{"formula": "Ga2O3 in the amorphous state", "case": "O atom (bonded to 4 Ga; 3.25 Å from the defect) at interstitial H (charge -1; as a hydroxyl; nearest metals Ga at 2.3 Å, Ga at 2.5 Å, Ga at 2.6 Å, Ga at 2.9 Å and Ga at 3.2 Å)", "xc": "LAK on r2SCAN geometries", "remark": "such values missed their lab check; a learned potential made the glass; metals trap two of the electrons, and in HSE06 such forms are almost never as stable as charge +1; includes a lasting rearrangement of the glass", "oxygen-17 quadrupolar coupling C_Q [MHz]": -1.79}
{"formula": "C dangling bond (backed by three Si, a C adatom over a second-layer C) near the interface of nitrided SiO2 on the polar faces of 4H-SiC", "case": "0.4 Å into the amorphous SiO2 from interface 1, the Si face, (0001), of 4H-SiC against nitrided SiO2", "xc": "HSE", "remark": "one site in one model", "total spin magnetisation in charge state -1 [μB]": 0.00, "nearest-neighbor distance of the C atom, to Si, charge state -1 [angstrom]": 2.003, "IAO partial charge on C (charge state -1) [e]": -0.94}
{"formula": "adsorbed HCl on the hydroxylated (-111) surface of monoclinic HfO2, with 2.3 terminal and 2.3 bridging OH groups per nm²", "case": "not dissociated, surface concentration 0.76E14 cm-2", "xc": "RPA+rSE@PBEsol//r2SCAN+rVV10", "remark": "not checked against measurements; at best metastable, as a reacted form is lower in r2SCAN+rVV10", "E_slab+ads − E_slab − E_ads,free [eV]": -0.59}
{"formula": "the gas-phase ion-pair formation e⁻ + PtCl4 → PtCl3⁺ + Cl⁻ + e⁻", "xc": "B2GP-PLYP-D3(BJ)//ωB97X-D3(BJ)", "remark": "not checked against measurements", "reaction threshold energy from thermochemistry at 0 K [eV]": 8.11}
{"formula": "reaction Rh(C2H4)2(acac)* → Rh(CH3C(O)CHC(CH2)O)(C2H4)2* + H* on Rh(111) precovered with 23.5 B per nm²", "case": "1.57 nm² cell, acac: acetylacetonate", "xc": "r2SCAN+rVV10//rev-vdW-DF2", "remark": "this method puts whole depositions too far uphill; an adsorbed state may be short-lived; the surface itself rearranges; the layer rearranges into a lower form than its reference; the layer has a lower arrangement that the search missed; the search may have missed a lower arrangement of the layer; the slab's lower magnetic state isn't used", "ΔEr (each adsorbed species calculated separately) [eV]": -2.24}
{"formula": "reaction cyclo[CH(SiCl)CHCHCHCH]* → (Cp)* + SiCl* on Si-terminated ZrSi2(021) (axes c < a < b)", "xc": "harmonic transition-state theory on optB88-vdW//rev-vdW-DF2", "remark": "the same calculation in rev-vdW-DF2 missed its lab check on barriers", "log10 of the rate constant of the forward reaction in s⁻¹ at 200 °C": 11.3, "log10 of the rate constant of the forward reaction in s⁻¹ at 300 °C": 11.8, "log10 of the rate constant of the forward reaction in s⁻¹ at 400 °C": 12.1, "log10(k_rev/s⁻¹) at 300 °C, per site at unit coverages": 5.6}
{"formula": "the gas-phase dissociative electron attachment e⁻ + NbCl5(AsH3) → NbCl5⁻ + AsH3", "xc": "r2SCAN-D4//ωB97X-D3(BJ)", "remark": "not checked against measurements", "reaction threshold energy from thermochemistry at 0 K [eV]": -2.60}
{"formula": "cleavage of hydrogen from surface-bound CH3C(O)CHC(CH)O, with CH3C(O)CHC(C)O and H both staying adsorbed, on CoSi2(111) terminated by silicon", "xc": "optB88-vdW//rev-vdW-DF2", "remark": "not checked against measurements; the surface itself rearranges", "ΔEr (each adsorbed species calculated separately) [eV]": 0.28}
{"formula": "a 2-atom Ru cluster on α-cristobalite SiO2(101) with 4.9 NH2 per nm²", "case": "lowest flat-lying form", "xc": "r2SCAN+rVV10", "remark": "the surface is metastable, as it has a lower form", "minimum Ru-Ru interatomic distance in the cluster [angstrom]": 2.25, "min. distance to a surface nitrogen atom [angstrom]": 2.10, "Bader charge transfer from the cluster to the support (positive when the cluster loses electrons) [e]": 0.01, "μ_spin(cluster), Hirshfeld [μB]": 3.9, "energy to detach the cluster from the support with its shape held frozen (positive if bound) [eV]": 2.38}
{"formula": "an antiparallel bilayer of PtSe2 on ZrS2 midway between AbC AcB and AbC BaC stacking", "case": "sites lettered from the bottom, anions in capitals, strained to a common lattice", "xc": "optB86b-vdW", "remark": "not checked against measurements", "electrostatic potential step Δφ across the slab (vacuum above minus below) [mV]": 36.7}
{"formula": "the gas-phase reaction Si(NMe2)(OiPr)3 → Si(OiPr)3 + NMe2", "xc": "CCSD(T)//PBE0-D3(BJ)", "remark": "not checked against measurements", "reaction enthalpy for bond cleavage at 298 K [kJ/mol]": 437.2}
{"formula": "Os", "sg": "No. 194", "case": "free-standing 1.5 nm diameter [0001] nanowire, periodic cell containing 54 atoms", "xc": "PBEsol on rescaled r2SCAN geometries", "remark": "functionals differ widely on its moments", "N(EF) [states/(eV atom)]": 1.44}
{"formula": "intermetallic TiAl3", "sg": "No. 139", "case": "Mn_Al defect, lowest-energy inequivalent site, rich limits bounded by the elemental phases or spontaneous vacancy formation, competing compounds not considered", "xc": "r²SCAN", "remark": "not checked against measurements", "heat of solution of bulk manganese at the Ti-rich limit [eV]": 0.13, "heat of solution of bulk manganese at the Al-rich limit [eV]": 0.71}
{"formula": "free pair of neutral phosphorus and chlorine atoms", "case": "lowest-energy state found, with respect to the isolated atoms", "xc": "scalar-relativistic r2SCAN", "remark": "not checked against measurements", "interaction energy ΔE_int at 0.45 Å [eV]": 871.2, "interaction energy ΔE_int at 0.5 Å [eV]": 645.8, "interaction energy ΔE_int at 0.6 Å [eV]": 380.8, "interaction energy ΔE_int at 0.7 Å [eV]": 242.8, "interaction energy ΔE_int at 0.8 Å [eV]": 163.4, "interaction energy ΔE_int at 0.9 Å [eV]": 110.6}
{"formula": "gaseous MoO(acac)", "case": "name: (acetylacetonato)oxomolybdenum", "xc": "ωB97M-V//ωB97X-D3(BJ)", "remark": "not checked against measurements; spin-contaminated", "VDE (anion) [eV]": 1.14}
{"formula": "atomic F adsorbed on hydroxylated monoclinic ZrO2(-111), with 2.3 terminal OH, 2.3 bridging OH and 2.3 H2O per nm²", "case": "0.75 adsorbates per nm²", "xc": "r2SCAN+rVV10", "min. d(F–Zr), adsorbate F to surface Zr [angstrom]": 2.01, "length of the shortest O-H···F H-bond, measured from the surface H atom to the acceptor [angstrom]": 1.83}
{"formula": "gaseous CuCp(NMe3)", "case": "name: (cyclopentadienyl)(trimethylamine)copper", "xc": "binary-encounter-Bethe (BEB) theory on Hartree-Fock orbitals with an ωB97M-V threshold", "remark": "not checked against measurements; its ionization threshold is unsure; Hartree-Fock's electronic state may differ from DFT's", "peak total electron-impact ionisation cross-section [Å²]": 24.3, "electron energy at the ionization cross section maximum [eV]": 82}
{"formula": "monoclinic P21/c Hf0.5Zr0.5O2 doped with 6.25% Ge on the cation sites", "case": "lattice-matched to the polar phase's (111) plane under -2% biaxial strain, own minimum-energy orientation, cation disorder from a single Hf15Zr15Ge2O64 SQS", "xc": "r2SCAN+rVV10", "remark": "not checked against measurements; the monoclinic phase is strongly distorted", "smallest of the three pseudocubic lattice parameters [angstrom]": 5.032, "second-longest pseudocubic lattice parameter [angstrom]": 5.136, "longest pseudocubic lattice constant [angstrom]": 5.346}
{"formula": "gas-phase reaction SiH3(NHMe) → SiH4 + HN=CH2", "xc": "PBE0-D3(BJ)", "absolute value of the TS imaginary frequency [cm⁻¹]": 917, "TS C-H bond distance (cleaving bond) [angstrom]": 1.991, "TS Si-N bond distance (cleaving bond) [angstrom]": 1.824, "RTS(Si-H) for bond formation [angstrom]": 1.763}
{"formula": "amorphous Ga-Zn oxide (Ga:Zn = 5:1)", "case": "Ga atom (bonded to 4 O; 3.63 Å from the defect) at an O vacancy holding two H (charge 0; as two H on metals; the missing O was bonded to 2 Ga and 2 Zn; nearest metals Zn at 1.8 Å, Ga at 2.0 Å, Ga at 2.1 Å, Zn at 2.3 Å and Ga at 3.3 Å)", "xc": "LAK on r2SCAN geometries", "remark": "such values missed their lab check; a learned potential made the glass; the sign means little, as η is near 1", "C_Q(⁷¹Ga) [MHz]": -12.0}
{"formula": "Al", "sg": "No. 225", "case": "free-standing 1.98 nm diameter [110] nanowire, periodic cell containing 55 atoms", "xc": "r²SCAN", "remark": "this method missed its lab check on elements' work functions", "work function [eV]": 4.16}
{"formula": "interstitial O in amorphous InGaZnO4 of low density (5.53 g/cm³)", "case": "charge -1, with O bonded to Ga at 1.96 Å, In at 2.05 Å, In at 2.14 Å", "xc": "r²SCAN", "remark": "a learned potential made the glass; a lower form of another sort isn't counted", "net atomic charge of that O from Bader analysis [e]": -1.22}
{"formula": "gas-phase reaction SnCl3(NHEt) → SnCl3(NH2) + C2H4", "xc": "transition-state theory on ωB97M(2)//PBE0-D3(BJ)", "remark": "not checked against measurements", "common logarithm of the unimolecular rate coefficient in the high-pressure limit (s⁻¹), 200 °C": -18.8, "common logarithm of the unimolecular rate coefficient in the high-pressure limit (s⁻¹), 300 °C": -13.2, "common logarithm of the unimolecular rate coefficient in the high-pressure limit (s⁻¹), 400 °C": -9.2}
{"formula": "decomposition of adsorbed CH3NCH to adsorbed CH3N and adsorbed CH on Al/Ni-terminated NiAl(110)", "xc": "RPBE//rev-vdW-DF2", "remark": "not checked against measurements", "ΔEr (each adsorbed species calculated separately) [eV]": -0.15}